## Hf2 N4 Zr1 in No. 227
PET-MAD-S 1.6 (machine-learned potential) results
E$_f$: -1.92 eV atom⁻¹

## Heusler LiPd$_2$Ge, (110) facet, thickness t = 4.2 Å
GGA-PBE results
E$_{vac}$ − E$_F$: 3.82 eV

## AgAl in I41/amd, (001) surface, 6.3 Å film
WC results
remark: doubtful: it includes the strain energy of another functional's geometry
surface formation energy: 1.13 J/m^2

## Ni2 Pd1 in No. 164, neutral Pd antisite on the Ni site (Pd$_\text{Ni}$), supercell size: 27 atoms
GGA-PBE results
avg. 1NN radial relaxation around the defect (+ outward, − inward): 0.043 Å
maximum host-atom displacement: 0.084 Å

## Gd1 In1 N2 in No. 166
GGA-PBE results
maximum spin magnetic moment on a single atom: 6.754 Bohr magnetons

## Au1 In2, thin film exposing the (110) face, ≈9 Å thick, Au → Pt substitution at the outermost Au sites
GGA-PBEsol results
average DOS within approximately ±0.2 eV of the Fermi level: 0.460 states/eV per atom

## Ge2 Se2 Sn1 Te1 in No. 156, (11$\bar{2}$0) facet, thickness t = 6.2 Å
GLLB-SC results
calculated minimum direct band gap: 1.419 eV

## Ge5 Si10 Sn1 in No. 1
GFN1-xTB (tight binding) results
polycrystalline longitudinal sound velocity: 6.177 km/s
shear sound speed (polycrystalline): 3.384 km/s
θ$_D$ from the mean sound velocity: 393.8 K

## Cr4 Nb1 Ta1 in No. 186
r2SCAN meta-GGA results
calculated band gap: 0.00 eV

## zinc-blende iron mononitride in No. 216, (110) facet, thickness t = 7.4 Å
DFT-LDA results
remark: doubtful
surface formation energy: 1.96 J/m^2

## Mo1 Se1 Te1 in No. 8, 2D sheet, 2-layer stack
r2SCAN meta-GGA results
remark: doubtful
hole effective mass (harmonic mean over directions): 0.770 m0

## ZnSiN$_2$ (zinc silicon nitride) in No. 156
GGA-PBE results
frequency of the lowest Γ-point optical mode (negative values denote imaginary frequencies): 164.9 1/cm

## TiV3Al2C2 in P3m1, Ge substituting for Al (next to 6 Al and 6 V), 1 in 8
r2SCAN meta-GGA results
substitution energy: 0.19 eV

## NbWCSi in Pmm2
PET-OMAD-S (machine-learned potential) results
K$_0$: 227 GPa

## Br1 I1 In2 in No. 38
DFT-LDA results
frequency of the lowest Γ-point optical mode (negative values denote imaginary frequencies): 18.63 1/cm

## ZrN in P63/mmc, B substituting for N, under +0.8% of biaxial strain in the (0001) plane, 1 in 18
optB88-vdW results
average DOS within approximately ±0.4 eV of the Fermi level: 0.285 states/eV per atom

## Hf1 Pt1 S1 Se3 in No. 6, 2D sheet, 2-layer stack
HSE06 hybrid DFT results
calculated band gap: 0.99 eV

## Nb2 O8 Ta1 W1 in No. 35, Sb on the Nb site (Sb$_\text{Nb}$) (site 2 of 2), dopant: Sb, 12.5%
GGA-PBEsol results
unit-cell edge length a: 6.826 Å
unit-cell parameter b: 6.928 Å
lattice parameter c: 5.930 Å
mean dopant-site bond length (CN = 6): 2.257 Å
volume change per atom: 1.452 %

## Au3 Ca3 P1 Sb2 in No. 174, S on the Sb site (S$_\text{Sb}$) (next to 6 Au and 3 Ca), dopant: S, 25%
DFT-LDA results
average DOS within approximately ±0.4 eV of the Fermi level: 0.185 states/eV per atom

## Cd2 S1 Te1 in No. 8
Stillinger-Weber (force field) results
mean atomic volume: 29.1 Å3/atom

## CoSBr in Pmmn, sheet, 2 layers
vdW-DF-cx results
E$_{vac}$ − E$_F$: 5.51 eV

## As4 Ba1 Cd4 Sr1 in No. 164, neutral Ba antisite on the Cd site (Ba$_\text{Cd}$) (site 1 of 2), 30-atom supercell, elemental reference states
PBEsol+D3(BJ) results
remark: doubtful: it includes the strain energy of another functional's geometry
E$_f$: -1.06 eV

## As3 In5 P2 in No. 8, neutral In vacancy (V$_\text{In}$) (site 5 of 5), 30-atom supercell, elemental reference states
SevenNet-0 (machine-learned potential) results
E$_f$: 2.80 eV

## RuPdSi4 in R-3m, neutral Pd-on-Ru antisite, 24-atom cell
r2SCAN meta-GGA results
average DOS within approximately ±0.4 eV of the Fermi level: 0.243 states/eV per atom

## Ag3Ge in P-6m2, (11-20) surface, 8.6 Å film
GGA-PBE results
remark: doubtful: it includes the strain energy of another functional's geometry
surface formation energy: 0.83 J/m^2

## C2 Mo1 Ta1 in No. 187, neutral Mo vacancy (V$_\text{Mo}$), 36-atom supercell, elemental reference states
PET-MAD-S 1.6 (machine-learned potential) results
E$_f$: 5.69 eV

## Cd1 Mg1 Se2 in No. 160, (11$\bar{2}$0) facet, thickness t = 4.3 Å
HSE06 hybrid DFT results
electron affinity χ: 3.31 eV

## BiTeCl (bismuth tellurium chloride) in No. 186, 2D sheet, 3-layer stack
PBE+D3 results
remark: doubtful
electron affinity χ: 4.11 eV

## Al2 As1 P1 in No. 160, Se on the As site (Se$_\text{As}$), +1.5% biaxial strain in the (0001) plane (cubic {111}), 1 in 7 substituted
r2SCAN+D3(BJ) results
remark: doubtful: it includes the strain energy of another functional's geometry
substitution energy: 0.52 eV

## Ge1 Si1 in No. 8
PET-OMat-S (machine-learned potential) results
mean atomic volume: 22.0 Å3/atom

## fcc scandium, (111) facet, thickness t = 8.1 Å
SCAN results
calculated band gap: 0.00 eV
measured: bulk Sc (P63/mmc): band gap 0 eV (a metal, no gap)

## hcp Hf in P63/mmc, (10-10) surface, 10.9 Å film
rev-vdW-DF2 results
E$_{vac}$ − E$_F$: 4.12 eV
measured: Hf (hcp, P63/mmc): work function 3.9 eV (photoemission)